DFT results

At the PBEsol on HSE06 geometries level, an O vacancy (charge 0; 1.1 Å into the amorphous HfO2 from the SiO2/HfO2 interface nearest the channel's upper face; nearest its centre are Hf at 2.0 Å, Hf at 2.1 Å and Hf at 2.2 Å) in a stack of HfO2 on Si(001) with an interfacial SiO2 layer (remark: atoms' shifts narrowly missed their lab check; one small model of the interface) shows an initial-state Hf 4f BE with the defect minus that without it, for one atom 2.0 Å from the defect center of 0.01 eV, an initial-state Hf 4f BE with the defect minus that without it, for one atom 2.1 Å from the defect center of 0.03 eV, an initial-state Hf 4f BE with the defect minus that without it, for one atom 2.2 Å from the defect center of -0.10 eV, an initial-state O 1s BE with the defect minus that without it, for one atom 2.5 Å from the defect center of 0.16 eV, an initial-state O 1s BE with the defect minus that without it, for one atom 2.6 Å from the defect center of 0.10 eV and a change in O 1s binding energy on introducing the defect (initial-state model, single atom, lower in value of 2 kinds of site 2.8 Å from the defect centre) of 0.00 eV. At the PBEsol on HSE06 geometries level, an O vacancy (charge +2; 3.1 Å into the amorphous HfO2 from the interface; nearest its centre are O at 1.4 Å, Hf at 1.9 Å and O at 2.2 Å) in a stack of a-HfO2/a-InGaZn4O7 stack (remark: atoms' shifts narrowly missed their lab check; one small model of the interface; includes a wider rearrangement of the stack) shows an initial-state Hf 4f BE with the defect minus that without it, for one atom 2.5 Å from the defect center of -0.17 eV, a defect-induced initial-state O 1s binding-energy shift averaged over 2 atoms 2.7 Å from the defect center of 0.48 eV, an initial-state O 1s BE with the defect minus that without it, for one atom 2.8 Å from the defect center of 0.40 eV, an initial-state O 1s BE with the defect minus that without it, for one atom 3.1 Å from the defect center of 0.10 eV, an initial-state O 1s BE with the defect minus that without it, for one atom 3.2 Å from the defect center of 0.60 eV and an initial-state O 1s BE with the defect minus that without it, for one atom 3.3 Å from the defect center of 0.28 eV. According to PBEsol on HSE06+D3(BJ) geometries, an O vacancy (charge +2; 5.2 Å into the amorphous HfO2 from the interface; nearest its centre are O at 1.9 Å, O at 2.0 Å and O at 2.3 Å) in a stack of amorphous HfO2 on single-layer WS2 (remark: atoms' shifts narrowly missed their lab check; one small model of the interface; includes a wider rearrangement of the stack) has an initial-state Hf 4f core-electron binding energy shift (ΔCEBE) induced by the defect on one atom lying 2.5 Å from its centre, the higher in value of 2 classes at that radius of 0.63 eV, a change in O 1s binding energy on introducing the defect (initial-state model, single atom, lower in value of 2 kinds of site 2.6 Å from the defect centre) of 0.22 eV, an initial-state O 1s core-electron binding energy shift (ΔCEBE) induced by the defect on one atom lying 2.6 Å from its centre, the higher in value of 2 classes at that radius of 0.37 eV, an initial-state Hf 4f BE with the defect minus that without it, for one atom 2.6 Å from the defect center of 0.27 eV, an initial-state O 1s BE with the defect minus that without it, for one atom 2.7 Å from the defect center of 0.05 eV and an initial-state O 1s BE with the defect minus that without it, for one atom 3.3 Å from the defect center of -0.10 eV.